When Cu2FePd [P4mm, No. 99] (+2% uniaxial strain along [100]) is calculated with PBEsol+SOC, the DOS near EF (about ±0.2 eV) is 0.648 states/eV per atom, the highest spin magnetic moment among all atomic sites is 2.807 μB and the maximum absolute site-resolved orbital moment m_orb is 0.079 μB. We ran WC+SOC on ordered Si0.5Ge0.125Sn0.375 [Cmm2, No. 35] and found that its DOS near EF (about ±0.2 eV) is 0.044 states/eV per atom. We ran vdW-DF on Pd4Sn [Cmmm] and found that its DOS near EF (about ±0.2 eV) is 0.536 states/eV per atom. When Ge2MgPtSr [I-4m2, No. 119] (+2.25% biaxial strain in the (001) plane) is calculated with HSE06, the DOS near EF (about ±0.2 eV) is 0.296 states/eV per atom, the strain energy is 8.500 meV atom⁻¹ and the mean in-plane stress (negative in compression) is 2.708 GPa.